First-principles data

## Sc2RuPt (#225)
r2SCAN results
free-carrier plasma frequency: 4.07 eV
RMS Fermi velocity: 6.90 ×10⁵ m/s
ρ_0λ product: 21.8 ×10⁻¹⁶ Ω m²

## C13H13BrO3S (#2)
r2SCAN+rVV10 results
electron effective mass at 12° from the normal to the ac plane: 2.8 mₑ
effective electron mass at 21° to the [1−1−1] direction: 9.7 mₑ
effective electron mass at 5° to the [101] direction: 32 mₑ

## MnInTiSe3 (#11)
r2SCAN results
hydrostatic pressure coefficient of the energy gap: -109 meV/GPa
calculated band-gap deformation potential dE_g/d ln V: 2.99 eV
calculated logarithmic volume derivative of the minimum direct bandgap: 2.45 eV
d ln M/d ln V: 0.21
bulk modulus (K): 27.3 GPa

## Na2Li2NiF6 (#162)
r2SCAN+U results
net magnetic moment μ: 0.2 Bohr magnetons per atom